rev-vdW-DF2 with HSE06 band edges gives carbon substituting for aluminum (C_Al) in GaAl3P4 [P-43m] (atomically ordered alloy, each species in equilibrium with its pure elemental phase) (remark: not checked against measurements) a formation energy (E_F = E_g/2) of 4.45 eV and a preferred defect charge q with the electron chemical potential at mid-gap of 1 e. DD-PBE0 on HSE06 geometries gives Mg on Al's site next to N on O's site in θ-Al2O3 [C2/m] (charge +1, spin 1/2, on the O site with 3 Al at a mean 1.83 Å and the Al site with 6 O at a mean 1.93 Å, about C1 symmetry, nucleus: Al with 5 O at 1.87 to 1.93 Å and 1 N at 2.10 Å, 2.1 Å from the atom with the most spin) an e²qQ/h of ²⁷Al of 3.63 MHz and a Voronoi spin population of the atom of -0.001 electrons. rev-vdW-DF2 gives splitting of Si3H8* into SiH3SiH2SiH2* and H* on Si-terminated RhSi(011) in the MnP structure type, indexed with b < a < c, precovered by 12.6 Si per square nanometre (surface cell area 1.58 nm²) (remark: this method missed its lab check on clean surfaces' barriers; the search may have missed a lower arrangement of the layer; the clean surface was searched harder than the layer; it binds differently on the clean surface) a change in transition-state energy from the clean surface, with both energies relative to the gas of 0.84 eV. r²SCAN gives an In atom (bonded to 6 O; 3.38 Å from the defect) at an O vacancy holding two H (charge +2; as one H on metal and a hydroxyl; the missing O was bonded to 3 In and 1 Zn; nearest metals In at 2.0 Å, Zn at 2.3 Å, In at 2.4 Å, In at 2.8 Å and Zn at 2.8 Å) in amorphous In-Ga-Zn oxide (In:Ga:Zn = 2:1:3) (remark: not checked against measurements; a learned potential made the glass; without the cell's charged background, about 0.2 eV higher per unit of positive charge; with the core hole its sign may differ) an In 1s binding energy shift in the initial-state approximation, relative to the In mean in the pristine film of 0.09 eV and an initial-state In 1s core-level shift (CLS) from the same atom's binding energy in the pristine structure of -0.02 eV. PBEsol ΔSCF on r2SCAN+rVV10 geometries gives a C atom (in C12H29O4Zr; bonded to H, O and 2 C; C-O 1.40 Å, C-C 1.52 Å; one of 3 alike) of reacted Zr(OiPr)4 (turned into C12H29O4Zr (with H from the slab, on O)) on α-cristobalite SiO2(101) surface with 4.9 single silanol groups per nm² (coverage 0.61 × 10¹⁴ cm⁻²) (remark: its lab check passed, but had no case like this; other products may be lower) a C 1s core-level binding energy (CLBE, from the surface's pre-adsorption vacuum level, aligned to one measured peak) of 291.40 eV. r2SCAN+rVV10 with PBEsol's Born charges and ε∞ predicts that perovskite (SrHfO3)_8 containing 1 substitutional Cd at Sr positions (single-domain P-4m2 phase at 0 K, strain fixed at the stress-free geometry, pseudocubic a ≤ b ≤ c) (remark: this method missed its lab check) has an avg. static dielectric constant κ of 34.6, a static dielectric constant along a of 34.2, a b-axis static k value of 34.2 and a static k value in the c direction of 35.3. r2SCAN+rVV10 on rescaled rev-vdW-DF2 geometries gives H_Si in tetragonal MoSi2(110) (Mo/Si termination, site depth 2.3 Å) (H displaced to one side of the vacant site, energy includes forming the vacancy) (remark: the same calculation in rev-vdW-DF2 missed its lab check on pure metals) an energy to substitute H for Si, with H from ½ H2(g) and Si returned to Si(s) of 2.79 eV and a segregation energy relative to the equivalent site 4.5 Å below the surface (negative if this site is favored) of 0.42 eV. PBEsol ΔSCF on r2SCAN geometries predicts that a chlorine–vacancy defect pair (Cl_O–V_O) in baddeleyite (zirconia) (charge -1, on the O site with 3 Zr at 2.05 to 2.16 Å, atom: O with 4 Zr at 2.16 to 2.30 Å, 3.0 Å from the defect) (remark: such values missed their lab check) has an oxygen 1s core-electron binding energy minus its value at the same site in the defect-free lattice of -0.38 eV and an O 1s BE shift referenced to the mean over O sites in the pristine host of -0.16 eV. LC-ωPBE-D3(BJ)/SMD//B3LYP-D4 gives the aqueous cleavage of the Si-N bond of SiF3-N(SiH3)2 (a cluster model of silicon nitride) by water (6 further explicit waters, in pure water, an alternative to the lowest path found, associative path) (remark: this method missed its lab check; ωB97M-V's Si-N barriers are far below those from measured etch rates) a Gibbs free energy of activation ΔG‡ at 25 °C for the greatest climb from the reactants or any previously reached minimum of 40.7 kJ/mol. r²SCAN gives a magnesium–hydrogen defect pair (Mg_B–H_i) in h-boron nitride [P63/mmc] (at the measured lattice, charge +1, C1 but nearly Cs symmetry, atom: the defect's H, with 1 N and 1 Mg as neighbours) an ω_E (stiffest axis, all other atoms clamped) of 3321 cm^-1, a single-atom vibrational frequency along the axis of intermediate stiffness with all other atoms frozen of 1190 cm^-1 and a lowest principal Einstein frequency of the atom with the rest of the lattice held fixed of 938 cm^-1. r2SCAN+rVV10 on rescaled PBEsol geometries predicts that the [-12-10] step on the (10-10) surface of cobalt [P63/mmc] ((30-31) vicinal slab, no reconstruction, step height 1 layer, terrace width 11.9 Å, short first interlayer spacing on the terrace, lowest-energy step-edge termination (PBEsol), minimum coordination number 8 at Co) (remark: such dipoles came out smaller than the few measured ones) has an electric dipole moment of one repeat length of step (positive for work function change ΔΦ < 0) of -0.016 D. rev-vdW-DF2 on r2SCAN+rVV10 geometries gives the reaction Hf-O + HCl → Hf-Cl + H-O of one molecule with one Hf-O bond in glassy Hf2Si2O5N2 (lowest-lying among such bonds considered) (remark: barely checked against measurements; a learned potential made the glass; probably about 0.2 eV too low, to judge by coupled cluster on molecules; the search is unsure in glasses with a metal; the molecule may have easier ways to react; the attacked bond doesn't fully break) an E_TS (vs. free gas + empty glass) of 0.36 eV. binary-encounter-Bethe (BEB) theory on G0W0 levels//ωB97X-D3(BJ) predicts that gaseous GeCl2I (name: dichloroiodogermyl radical) (remark: not checked against measurements) has an incident electron energy at maximum ionization cross section of 60 eV. G0W0@ωB97X-D3(BJ)//ωB97X-D3(BJ) gives gaseous SiF2(OSiMe3) (name: difluoro(trimethylsiloxo)silicon) (remark: not checked against measurements) an IE of occupied level 1, numbered from the top with degenerate levels merged of 9.5 eV, an IE of occupied level 2, numbered from the top with degenerate levels merged of 11.2 eV, an IE of occupied level 3, numbered from the top with degenerate levels merged of 13.3 eV, an IE of occupied level 4, numbered from the top with degenerate levels merged of 13.9 eV, an IE of occupied level 5, numbered from the top with degenerate levels merged of 14.1 eV and an IE of occupied level 6, numbered from the top with degenerate levels merged of 14.4 eV. HSE gives an In vacancy near the interface of Al2O3 on In-terminated InP(001) (IF 1, upper cation-terminated (001) InP face against Al2O3, depth 1.2 Å in InP, NN: 2 O, 2 P) (remark: one site in one model; this method missed its lab check) an isotropic P-31 HFC of the atom with the most spin, q = -2 of 205.0 MHz. rev-vdW-DF2 gives one titanium atom incorporated on the zirconium sublattice of ZrSi2 at 4.3 Å below the silicon-terminated (021) face (c shortest, b longest axis (c < a < b)) a signed vertical distance of Ti above the clean slab's top atoms of -4.36 Å, an off-site displacement of Ti of 0.05 Å, a d_min(Ti–Si) of 2.65 Å, a partial charge on Ti from Bader analysis of 1.17 e and a largest atomic displacement in the host lattice of 0.11 Å.